DFT results

Compound; Symmetry; Case; Functional; Result; expt.
RbGdTiO4; P4/nmm; -; PBE; "mass per unit volume 5.74 g/cm^3; signed distance to the hull of all other phases (positive above) 49 meV per atom; energy of cohesion 6.10 eV per atom"; -
Ni3Pt3GeSi2; P-62m; -; r2SCAN; "mass per unit volume 12.72 g/cm^3; signed distance to the hull of all other phases (positive above) 17 meV per atom; energy of cohesion 5.46 eV per atom; N(E_F) 0.24 per eV per atom"; -
TaF3; P6_3/mmc; spin-paired calculation; r2SCAN+rVV10; "mass per unit volume 6.71 g/cm^3; energy of cohesion 5.08 eV per atom; N(E_F) 2.097 per eV per atom"; -
Rb2RuTaO6; Fm-3m; -; r2SCAN; "mass per unit volume 7.21 g/cm^3; energy of cohesion 5.33 eV per atom"; -
VMnNi2Sb2; R3m; -; r2SCAN+rVV10; "mass per unit volume 7.72 g/cm^3; signed distance to the hull of all other phases (positive above) 10 meV per atom; energy of cohesion 4.29 eV per atom; N(E_F) 0.62 per eV per atom"; -
BaNi3P; I4mm; -; r2SCAN+rVV10; "mass per unit volume 7.15 g/cm^3; signed distance to the hull of all other phases (positive above) 300 meV per atom; energy of cohesion 4.42 eV per atom; N(E_F) 0.62 per eV per atom"; -
Na2AuBi; Cmcm; -; r2SCAN+rVV10; "mass per unit volume 7.25 g/cm^3; signed distance to the hull of all other phases (positive above) -18 meV per atom; energy of cohesion 2.56 eV per atom"; -
Mn4FeNi5; P4/m; -; r2SCAN; "mass per unit volume 7.69 g/cm^3; signed distance to the hull of all other phases (positive above) 40 meV per atom; energy of cohesion 4.30 eV per atom; N(E_F) 0.61 per eV per atom"; -
Cs2Cr2O5; I2_13; -; r2SCAN+U; "mass per unit volume 4.14 g/cm^3; signed distance to the hull of all other phases (positive above) 181 meV per atom"; -
V6PdPt; Pm-3; -; r2SCAN; "mass per unit volume 9.14 g/cm^3; energy of cohesion 5.05 eV per atom; N(E_F) 0.98 per eV per atom"; -
Ag2TiBr6; R-3; -; r2SCAN+rVV10; "mass per unit volume 5.13 g/cm^3; signed distance to the hull of all other phases (positive above) 25 meV per atom; energy of cohesion 3.13 eV per atom"; -
Li3CaMnN3; R-3; -; r2SCAN+rVV10; "mass per unit volume 3.07 g/cm^3; energy of cohesion 3.96 eV per atom"; -
zircon-type YVO4; -; -; r2SCAN+U; "mass per unit volume 4.24 g/cm^3; signed distance to the hull of all other phases (positive above) -196 meV per atom"; density = 4.22 g/cm³ (298 K)
Zr4Ta2N3; P4mm; -; r2SCAN; "mass per unit volume 9.65 g/cm^3; signed distance to the hull of all other phases (positive above) 58 meV per atom; energy of cohesion 7.17 eV per atom; N(E_F) 0.51 per eV per atom"; -
EuGd2S4; I-42d; -; PBE; "mass per unit volume 6.42 g/cm^3; signed distance to the hull of all other phases (positive above) -7 meV per atom; energy of cohesion 5.21 eV per atom"; -
Li3Cu3Mn2O10; C2/m; -; r2SCAN+U; "mass per unit volume 4.65 g/cm^3; signed distance to the hull of all other phases (positive above) 56 meV per atom"; -
CaAl2; P6/mmm; -; r2SCAN; "mass per unit volume 2.28 g/cm^3; energy of cohesion 3.37 eV per atom; N(E_F) 0.41 per eV per atom"; CaAl2 (Fd-3m): density = 2.405 g/cm³ (X-ray density)
Cs2P4O11; C2; -; r2SCAN; "mass per unit volume 3.00 g/cm^3; signed distance to the hull of all other phases (positive above) -8 meV per atom; energy of cohesion 5.04 eV per atom"; -
BaInO2Cl; P4mm; -; r2SCAN; "mass per unit volume 4.98 g/cm^3; signed distance to the hull of all other phases (positive above) 200 meV per atom; energy of cohesion 4.50 eV per atom"; -
Ba2CaWO6; R-3; -; r2SCAN; "mass per unit volume 6.66 g/cm^3; signed distance to the hull of all other phases (positive above) -69 meV per atom; energy of cohesion 6.19 eV per atom"; -
PbAs2O6; P-31m; -; r2SCAN; "mass per unit volume 6.57 g/cm^3; signed distance to the hull of all other phases (positive above) -67 meV per atom; energy of cohesion 4.24 eV per atom"; density = 6.42 g/cm³ (288 K)
Zr3BSb; Pm-3m; -; PBE; "mass per unit volume 6.78 g/cm^3; signed distance to the hull of all other phases (positive above) 246 meV per atom; energy of cohesion 5.96 eV per atom; N(E_F) 0.71 per eV per atom"; -
Ti2CrAl5; I4/mmm; -; PBE; "mass per unit volume 3.81 g/cm^3; signed distance to the hull of all other phases (positive above) 64 meV per atom; energy of cohesion 4.28 eV per atom; N(E_F) 0.56 per eV per atom"; -
RbRuBr3; Pm-3m; -; r2SCAN+rVV10; "mass per unit volume 5.06 g/cm^3; energy of cohesion 3.18 eV per atom"; -
Cs2ZrTe3; Cmcm; -; PBE; "mass per unit volume 4.37 g/cm^3; energy of cohesion 3.55 eV per atom"; -
Cr2GaC MAX phase; P63/mmc; no spin; r2SCAN; "mass per unit volume 7.09 g/cm^3; energy of cohesion 4.37 eV per atom; N(E_F) 0.693 per eV per atom"; Cr2GaC (P63/mmc): density = 6.81 g/cm³ (theoretical density from lattice parameters)
LuGaAl; P-6m2; -; r2SCAN; "mass per unit volume 7.90 g/cm^3; signed distance to the hull of all other phases (positive above) 8 meV per atom; energy of cohesion 4.17 eV per atom; N(E_F) 0.32 per eV per atom"; -
kagome metal CsTi3Bi5; -; -; PBEsol; "mass per unit volume 8.17 g/cm^3; N(E_F) 0.49 per eV per atom"; -
TaOsIrZn; F-43m; -; PBE; "mass per unit volume 17.26 g/cm^3; energy of cohesion 6.61 eV per atom; N(E_F) 0.07 per eV per atom"; -
LiScTl; P-6m2; -; r2SCAN; "mass per unit volume 6.78 g/cm^3; signed distance to the hull of all other phases (positive above) 45 meV per atom; energy of cohesion 2.85 eV per atom; N(E_F) 0.50 per eV per atom"; -
Ni2VO4F; I4_1/amd; -; r2SCAN+U; mass per unit volume 4.29 g/cm^3; -
double perovskite Sr2FeMoO6; I4/m; -; PBE; "mass per unit volume 5.59 g/cm^3; signed distance to the hull of all other phases (positive above) 54 meV per atom; energy of cohesion 5.61 eV per atom; N(E_F) 0.19 per eV per atom"; density = 5714 kg/m³ (tetragonal double perovskite)